Simulation summary

According to r2SCAN+rVV10, the etch step (*O)3SiF + HCl(g) → (*O)2SiClF + *OH (HCl breaking the Si-O back bond) on amorphous SiO2 with an areal fluorine density of 4.1 atoms/nm² (1.45 nm² slab cell, reaction at the Si with starting bonds of 1.56 Å to F and 1.61, 1.62 and 1.64 Å to O, of which the 1.64 Å one is cleaved) (remark: one patch of a glass that a learned potential made; one site of one small amorphous model; the surface is metastable, as it has a lower form) has a length of the new Si-Cl bond in the product of 2.00 Å and a length of the new O-H bond in the product of 0.96 Å.